Computed values

1. AlAsSeSi (space group P3m1), +1% [11-20] uniaxial strain: HSE06+D3 calculated smallest direct gap 2.318 eV, E_strain 0.846 meV per atom, uniaxial stress (tension positive) 1.090 GPa
2. 2H-NbS2 (space group P6_3/mmc), +1.2% isotropic strain within the (0001) plane: LDA near-Fermi-level density of states (DOS, window half-width ≈ 0.2 eV) 0.898 states/eV per atom, E_strain 3.763 meV per atom, half-trace of the in-plane stress tensor (compression negative) 3.005 GPa
3. F4HgSr (space group P4/mmm): HSE06 (remark: doubtful: it includes the strain energy of another functional's geometry) alloy formation enthalpy from the Fm-3m parent compounds SrF2 and HgF2 7.714 meV per atom
4. Li2SSnTe2 (space group P3m1): MVS calculated energy gap 0.00 eV